First-principles data

Compound, System, Theory, Remark, "Calculated Ē(Sb s, gap) − EV [eV]", Calculated minimum energy of the Sb s in-gap band above the VBM [eV], "Calculated upper band edge of the Sb s-derived gap state, measured from the VBM [eV]", Filled fraction of the Sb s in-gap level [%], Projected weight on Sb of the Sb s-orbital gap state [%]
Sb-doped MgZnO2 (Pmc2₁) with 3.12% of the Zn sites replaced by Sb (6.6×10²⁰ cm⁻³), "ordered alloy, charge-neutral dopants repeated periodically, cell at the pristine-host r2SCAN lattice, dopant site symmetry m (Cs), spin-orbit omitted", LAK on r2SCAN geometries, "not checked against measurements; another form is close in energy, and other methods may prefer it", 1.27, 1.18, 1.30, 100, 30